Computed values

LAK + Boltzmann transport with a constant relaxation time gives FeB-type hafnium monosilicide [No. 62] (r²SCAN geometry, b < c < a setting) (remark: the same calculation in r2SCAN missed its lab check on Hall coefficients for a constant mean free path) an ordinary weak-field Hall coefficient at 295 K (negative if electron-like) (field along a) of -15.1 ×10⁻¹⁰ m³/C, an ordinary weak-field Hall coefficient at 295 K (negative if electron-like) (field along b) of -26.1 ×10⁻¹⁰ m³/C, an ordinary weak-field Hall coefficient at 295 K (negative if electron-like) (field along c) of -11.1 ×10⁻¹⁰ m³/C and an ordinary weak-field Hall coefficient at 295 K (negative if electron-like) (averaged over directions) of -17.5 ×10⁻¹⁰ m³/C.